Calculated properties

At the rev-vdW-DF2//r2SCAN+rVV10 level, the reaction CH3(g) + H* → CH4(g) (abstraction by a radical) at a surface Ge atom on H-covered Ge(001)-2×1 (2.56 nm² cell) (remark: not checked against measurements) shows a binding energy before reaction (negative if bound) of -0.13 eV, an overall reaction energy, from separated reactants to separated products of -1.73 eV, an E_rxn with the gaseous product still adsorbed, relative to the separated reactants of -1.84 eV and an energy cost of desorbing the gaseous product from the surface of 0.12 eV.